Computed values

According to DD-PBE0 on HSE06 geometries, W substituting for Hf paired with an O vacancy defect (W_Hf–Vac_O) in monoclinic HfO2 (charge +1, spin 1/2, on the O site with 4 Hf at a mean 2.20 Å, about C1 symmetry, nucleus: O with 1 W at 1.94 Å and 2 Hf at 2.13 to 2.16 Å, 1.94 Å from the atom with the most spin) has an isotropic ¹⁷O hyperfine constant A_iso of 1.63 MHz, a ¹⁷O anisotropic hfi parameter (A∥ − a)/2 of -7.63 MHz and a spin-up minus spin-down electron count in the atom's Voronoi cell of 0.053 electrons.

According to r²SCAN on HSE06 geometries, W substituting for Zr (W_Zr) in monoclinic ZrO2 (charge +1, spin 1/2, about C1 symmetry, nucleus: O with 1 W at 1.91 Å and 2 Zr at 2.18 to 2.21 Å, 1.91 Å from the atom with the most spin) (remark: in a test radical the isotropic part was over 25% off the all-electron value) has an isotropic ¹⁷O hyperfine constant A_iso of -0.58 MHz and a ¹⁷O anisotropic hfi parameter (A∥ − a)/2 of -6.12 MHz.

According to PBEsol on HSE06 geometries, Ga substituting for Al paired with Ga substituting for Al (Ga_Al–Ga_Al) in α-Al2O3 (charge +1, spin 1/2, about C1 symmetry, nucleus: O with 2 Al at 1.86 to 1.91 Å and 1 Ga at 2.15 Å, with the most spin) has an isotropic ¹⁷O hyperfine constant A_iso of -23.4 MHz, a ¹⁷O anisotropic hfi parameter (A∥ − a)/2 of -68.6 MHz, a ¹⁷O quadrupole coupling constant of -6.82 MHz and a spin-up minus spin-down electron count in the atom's Voronoi cell of 0.444 electrons.

At the PBEsol on HSE06 geometries level, C on O's site next to Sr on Hf's site in HfZrO4 [Pc] (polar orthorhombic phase, Hf and Zr in alternate (001) planes, charge -1, spin 1/2, on the O site with 2 Hf and 1 Zr at a mean 2.11 Å, about C1 symmetry, nucleus: O with 2 Zr at 2.05 to 2.18 Å and 1 Hf at 2.12 Å, 2.83 Å from the atom with the most spin) shows an isotropic ¹⁷O hyperfine constant A_iso of -11.5 MHz, a ¹⁷O anisotropic hfi parameter (A∥ − a)/2 of -3.89 MHz, a ¹⁷O quadrupole coupling constant of 1.74 MHz and a spin-up minus spin-down electron count in the atom's Voronoi cell of 0.029 electrons.

According to HSE, Mo substituting for Ge (Mo_Ge) in argutite (GeO2) (charge +1, spin 1/2, about D2h symmetry, nucleus: O with 3 Ge at 1.85 to 1.92 Å, 4.5 Å from the atom with the most spin, mean of 4 alike) has an isotropic ¹⁷O hyperfine constant A_iso of -0.59 MHz, a ¹⁷O anisotropic hfi parameter (A∥ − a)/2 of -0.40 MHz, a ¹⁷O quadrupole coupling constant of 7.92 MHz, an asymmetry parameter η of 0.11, a spin-up minus spin-down electron count in the atom's Voronoi cell of 0.002 electrons and a p-orbital spin population in the atom's PAW sphere of 0.001 electrons.

According to PBEsol on HSE06 geometries, C on O's site next to F on O's site in bixbyite In2O3 [Ia-3] (charge 0, spin 1/2, about C1 symmetry, nucleus: O with 4 In at 2.13 to 2.22 Å, 3.42 Å from the atom with the most spin) (remark: this charge is never the stable one) has an isotropic ¹⁷O hyperfine constant A_iso of -8.46 MHz, a ¹⁷O anisotropic hfi parameter (A∥ − a)/2 of -5.86 MHz, a ¹⁷O quadrupole coupling constant of 1.28 MHz and a spin-up minus spin-down electron count in the atom's Voronoi cell of 0.037 electrons.